DFT results

Within r2SCAN, RuIrB₂ in P6̄m2 is found to have a Fermi-level DOS including spin-orbit effects of 0.31 per eV per atom and a spin-orbit-corrected cohesive energy E_coh of 6.51 eV/atom.

Within r2SCAN, Sr₅PdPt in P2₁/m is found to have a Fermi-level DOS projected onto Sr 4d orbitals (per eV per Sr atom) of 0.50, a Fermi-level DOS projected onto Pd 4d orbitals (per eV per Pd atom) of 0.063 and a Fermi-level DOS projected onto Pt 5d orbitals (per eV per Pt atom) of 0.066.